DFT results

[r2SCAN+U] Fe2O(SO4)2 [Cmce, #64], (010)-oriented surface: ionization potential (IP) = 7.22 eV
[r2SCAN, with independent particles] TiCuSiAs [P4/nmm, #129]: extinction coefficient k of the film at 365 nm = 2.65, real part of the film's complex refractive index at 365 nm = 3.15
[HSE06] strontium manganese oxide Sr2Mn2O5 [Pbam, #55]: Λ50 at 300 K (phonon BTE, HSE06) = 18.3 nm, HSE06-BTE ratio of four-phonon to total scattering for heat-conducting modes at T = 300 K = 7.8 %
[Boltzmann equation in the hybrid HSE06] CoTi2O2(PO4)2 [P21/c] (remark: without scattering by spins): κph anisotropy ratio (max/min, 300 K, HSE06-BTE) = 1.34, phonon thermal conductivity κph in the direction where it is lowest, from the Boltzmann equation with HSE06 at 300 K = 4.08 W/(m·K), orientation-averaged phonon thermal conductivity at 300 K calculated with the HSE06 hybrid functional = 4.61 W/(m·K)
[r2SCAN+rVV10] calcium aluminum oxide CaAl12O19 [P63/mmc, #194], (10-11)-oriented surface (remark: perhaps lowered by a distortion): surface energy = 2.59 J m-2
[r²SCAN] lanthanum palladium silicide LaPd2Si2 [C2/c, #15]: root mean square Fermi velocity = 4.29 10⁵ m/s, intermediate plasma frequency ωp normalized to the smallest ωp = 1.45
[LDA against the same mixture relaxed again] Zr2Co3Ga [P63/mmc], compare: mixture: LDA energy relative to the mixture of competing phases = -72 meV atom⁻¹
[r2SCAN's bands fitted to HSE06's (with spin-orbit coupling)] strontium aluminum phosphide Sr3Al2P4 [C2/c, #15]: band-gap energy of the bands employed, from HSE06 with spin-orbit coupling (SOC) = 1.95 eV
[HSEsol] calcium molybdenum oxide Ca3MoO6 [P21/c, #14]: V/N = 12.4 Å³ per atom
[r2SCAN+U] double perovskite Ba2MnWO6: bulk modulus = 135 GPa
[r2SCAN+rVV10] titanium tin oxide Ti3SnO8 [P2, #3]: bulk modulus = 222 GPa
[vdW-DF3-opt2] SbTe2 [P-3m1, #164]: total magnetic moment per atom = 0.00 μ_B/atom
[r2SCAN+U] calcium molybdenum oxide Ca2MoO4 [Pbca, #61]: E_f = -2.80 eV atom⁻¹
[r²SCAN] Sc4SeS2 [R-3m, #166]: shear elastic modulus = 47 GPa, Young's modulus of elasticity = 119 GPa
[HSE06+D3] Ga3SiCN3 [P3m1, #156]: calculated minimum vertical gap between the valence and conduction bands = 3.68 eV, D_calc = 5.59 g/cm^3, energy relative to competing phases = 63 meV atom⁻¹
[r2SCAN+U] lead manganese oxide PbMn4O8 [C2/m, #12]: D_calc = 6.36 g/cm^3, energy relative to competing phases = 29 meV atom⁻¹, density of states at the Fermi energy = 0.13 per eV per atom